Calculated properties

DFT-HSE06 run on α-quartz germanium dioxide, W_i migration, doubly positive (remark: r2SCAN's barrier changed by +0.51 eV from the smaller supercell to the larger, so it may not be converged in the cell's size; In r2SCAN a form with the displaced host atom further from the guest, or the host further rearranged, lies up to 0.1 eV below the lowest compact form; this method missed its lab check) finished: [0 0 1] migration barrier = 1.62 eV